Computed values

rev-vdW-DF2 predicts that the band of the Si-H stretch of SiH bonded to three Si (mixed with the Ge-H stretch of GeH3 bonded to Si; 2 modes per cell) at the reacting site before the step GeH3* → GeH* + H2(g) (at two bonded surface atoms (Si-GeH3 and Si-H)) on Si(110) slab with H atoms on the remaining surface sites (1.3 nm² per periodic cell) (remark: not checked against measurements) has an infrared intensity (per cell, field normal to the surface) of 6.7 km/mol.
rev-vdW-DF2 gives the band of the Mo-N stretch of N bonded to two C and Mo (mixed with the rock of CH3 bonded to C; skeletal bend at Mo bonded to three N and O; one mode per cell) at the reacting site after the step O-H* + Mo(NtBu)2(NMe2)2 → O-Mo(NtBu)2(NMe2)* + HNMe2 on (101)-oriented alpha-cristobalite SiO2 with 4.9 Q3 Si-OH surface sites per nm² (1.6 nm² per periodic cell) (remark: not checked against measurements; the product may have lower forms) an infrared intensity (per cell, field normal to the surface) of 0.0 km/mol.